Simulation summary

Compound & Space group & System & Theory & Result \\
\hline
Zn$_5$Co$_6$Hf & - & (010) surface slab, thickness ≈ 12 Å, indexed as {110} in the underlying cubic cell, Li substituted for the outermost Zn & DFT-PBEsol & mean nearest-neighbour (NN) spacing 2.424 Å; thickness between the outermost atoms 12.21 Å; substituent–host nearest-neighbor distance in the film 2.585 Å \\
MnAu2Ga & Fm-3m & (110) surface, 4.5 Å film & DFT-PBEsol & mean nearest-neighbour (NN) spacing 2.735 Å; vertical distance between the film's topmost and bottommost nuclei 2.331 Å; shortest interatomic distance 2.731 Å \\
(101) Ti$_3$Sb surface & I4/mcm & film 9.3 angstroms in thickness & DFT (r2SCAN) & mean nearest-neighbour (NN) spacing 2.695 Å; vertical distance between the film's topmost and bottommost nuclei 7.961 Å; shortest interatomic distance 2.600 Å \\
Ta10Nb & - & (001) film, about 7 Å thick ({510} on the underlying cubic axes), with W for the outermost Ta & DFT-PBEsol & mean nearest-neighbour (NN) spacing 2.667 Å; thickness between the outermost atoms 5.764 Å; substituent–host nearest-neighbor distance in the film 2.610 Å \\
(001) Au$_2$Pd$_6$Pt surface & C2/m & film 15.8 angstroms in thickness & DFT (r2SCAN) & mean nearest-neighbour (NN) spacing 2.747 Å; vertical distance between the film's topmost and bottommost nuclei 14.78 Å; shortest interatomic distance 2.710 Å \\
(11$\bar{2}$0) Zn$_2$Ag$_2$MgSr surface & P$\bar{3}$m1 & film 6.8 angstroms in thickness & DFT (r2SCAN) & mean nearest-neighbour (NN) spacing 2.775 Å; vertical distance between the film's topmost and bottommost nuclei 4.535 Å; shortest interatomic distance 2.595 Å \\
LuPtAl & Pnma & (010) surface, 8.7 Å film & DFT (r2SCAN) & mean nearest-neighbour (NN) spacing 2.625 Å; vertical distance between the film's topmost and bottommost nuclei 6.564 Å; shortest interatomic distance 2.502 Å \\
(110) Zn$_4$Ru surface & I4/m & film 4.4 angstroms in thickness & DFT (r2SCAN) & mean nearest-neighbour (NN) spacing 2.528 Å; vertical distance between the film's topmost and bottommost nuclei 3.177 Å; shortest interatomic distance 2.488 Å \\